Q: What does r2SCAN+rVV10 with PBEsol's Born charges and ε∞ give for perovskite-phase SrTiO₃ with La occupying 2 of the Sr sites and Ga occupying 2 of the Ti sites in 8 formula units (one quasi-random cell, stress-free, space group Amm2, pseudocubic axes a ≤ b ≤ c, single domain at 0 K and fixed strain) (remark: this method missed its lab check; a very soft mode makes the permittivity uncertain along one axis; functionals disagree over twofold along one direction; functionals disagree on whether it's polar; the cell is polar, so this may be a frozen ferroelectric's response; its symmetry isn't settled; omits the quantum motion that keeps real SrTiO3 non-polar)?
A: The mean zero-frequency dielectric permittivity ε(0) is 1170, the ε_s along a is 3170, the static permittivity in the b direction is 176 and the static dielectric tensor component ε_cc is 176.

Task: estimate the PBEsol result for tetragonal (P42/nmc) Hf0.5Zr0.5O2 with Sr on 6.25% of the cation sites and compensating vacancies on 3.12% of the O sites (clamped to the polar phase's (001) plane at 0% biaxial strain, in its own lowest orientation, one quasi-random Hf15Zr15Sr2O62 cell) (remark: the same calculation in r2SCAN+rVV10 missed its lab check; the tetragonal cell is distorted, and is tetragonal only on average).
Answer: ⟨ε^S⟩, static relative permittivity 31.3, strain-clamped static relative permittivity normal to the film, fourfold axis perpendicular to the film normal 36.3, smallest eigenvalue of the static ε_r tensor at zero strain change 26.2, second-largest principal static permittivity at constant strain 29.8 and highest principal static relative permittivity at constant strain 37.9

Task: estimate the PBEsol result for yttrium-doped tetragonal HfO₂ (space group P42/nmc) with Y on 18.8% of its cation sites and compensating vacancies on 4.69% of its O sites (fully relaxed Hf₂₆Y₆O₆₁ supercell, one special quasi-random structure) (remark: the same calculation in r2SCAN+rVV10 missed its lab check; the tetragonal cell is distorted, and is tetragonal only on average; linear only in small fields; nearer to cubic than to tetragonal).
Answer: ⟨ε^S⟩, static relative permittivity 31.5, smallest eigenvalue of the static ε_r tensor at zero strain change 26.5, second-largest principal static permittivity at constant strain 28.5 and highest principal static relative permittivity at constant strain 39.5

Task: estimate the r2SCAN result for dual cation-doped m-ZrO₂ (P21/c) with Al on 3.12% and Ga on 3.12% of cation sites and charge-compensating vacancies on 1.56% of O sites (fully relaxed Zr₃₀AlGaO₆₃ supercell, one special quasi-random structure).
Answer: ⟨ε^S⟩, static relative permittivity 19.6, smallest eigenvalue of the static ε_r tensor at zero strain change 16.5, second-largest principal static permittivity at constant strain 20.2 and highest principal static relative permittivity at constant strain 22.0